Calculated properties

According to r²SCAN, Mg3Ni2In2 (R-3m) has a formation energy per atom of -0.18 eV atom⁻¹.
According to optPBE-vdW, BaPd2Si (Pmmn) has a formation energy per atom of -0.69 eV atom⁻¹.
According to PET-OMat-S (machine-learned potential), hexagonal Ga4TaZr (P6/mmm, #191) has a formation energy per atom of -0.15 eV atom⁻¹.
At the RPA@r²SCAN level, orthorhombic Li2NbO3 (Immm, #71) shows a formation energy per atom of -2.50 eV atom⁻¹.
According to LDA, InGa3Al3As7 (R3m) has a formation energy per atom of -0.37 eV atom⁻¹.
According to MS1, trigonal CHf2 (P-3m1, #164) (remark: doubtful: it includes the strain energy of another functional's geometry) has a formation energy per atom of -0.65 eV atom⁻¹.
According to RPA@r²SCAN, cubic AlF3Nb (Pm-3m, #221) has a formation energy per atom of -1.55 eV atom⁻¹.
According to PBEsol, cubic CoH6Rb3 (Fm-3m, #225) has a formation energy per atom of -0.25 eV atom⁻¹.
According to PET-OMAD-S (machine-learned potential), InGa3Sb3As (R3m) has a formation energy per atom of -0.15 eV atom⁻¹.
According to r²SCAN+rVV10, SrMnCl4 (P2/m) has a formation energy per atom of -2.19 eV atom⁻¹.
According to RPA@r²SCAN, hexagonal BiBrSe (P63mc, #186) has a formation energy per atom of -0.64 eV atom⁻¹.
At the r²SCAN level, orthorhombic AlLi2 (Cmcm, #63) shows a formation energy per atom of -0.10 eV atom⁻¹.
According to HSE06, cubic CaFeO6RaSr (F-43m, #216) (remark: doubtful: it includes the strain energy of another functional's geometry) has a formation energy per atom of -1.99 eV atom⁻¹.
According to MACE-MPA-0 (machine-learned potential), SrAl2ZrO6 (P4/mmm) has a formation energy per atom of -3.04 eV atom⁻¹.
At the MACE-MPA-0 (machine-learned potential) level, orthorhombic GePtSi (Imma, #74) shows a formation energy per atom of -0.37 eV atom⁻¹.
At the r²SCAN level, orthorhombic As3Ga4P5Sb4 (Pmm2, #25) shows a formation energy per atom of 0.02 eV atom⁻¹.
At the r²SCAN level, InB4P4Sb (R3m) shows a formation energy per atom of -0.05 eV atom⁻¹.
At the AM05 level, Ba2SnTe5 (Cm) (remark: doubtful: it includes the strain energy of another functional's geometry) shows a formation energy per atom of -0.93 eV atom⁻¹.
At the r²SCAN level, monoclinic NiRu3W (Cm, #8) shows a formation energy per atom of 0.05 eV atom⁻¹.
At the vdW-DF-cx level, SbIn3Te6 (P21/m) (remark: doubtful: it includes the strain energy of another functional's geometry) shows a formation energy per atom of -0.19 eV atom⁻¹.
At the PBEsol level, monoclinic GeHfNbSi (P21/m, #11) shows a formation energy per atom of -0.65 eV atom⁻¹.
At the BLYP level, monoclinic O9PbSi4 (C2, #5) (remark: doubtful: it includes the strain energy of another functional's geometry) shows a formation energy per atom of -2.51 eV atom⁻¹.
At the SevenNet-0 (machine-learned potential) level, tetragonal Ba2O2Se2Zr (I4/mmm, #139) shows a formation energy per atom of -2.47 eV atom⁻¹.
According to HSE06, orthorhombic AgAl3Au2In (Amm2, #38) has a formation energy per atom of -0.05 eV atom⁻¹.